Within DFT-r2SCAN, tetragonal Ti4V4C3N (space group No. 107) is found to have a volume of 11.4 Å³/atom.